rhombohedral C₃Ge₂Si₅ (R3m, no. 160); PBEsol; formation energy 0.81 eV/atom
rhombohedral MgPb₆Se₇ (R-3m, no. 166); PBEsol; formation energy -0.62 eV/atom
trigonal Al₅AsBN₅ (P3m1, no. 156); PET-MAD-S 1.6 (machine-learned potential) (remark: doubtful: it includes the strain energy of another functional's geometry); formation energy -1.04 eV/atom
trigonal Ga₄Li₄S₃Se₅ (P3m1, no. 156); optB86b-vdW (remark: doubtful: it includes the strain energy of another functional's geometry); formation energy -0.60 eV/atom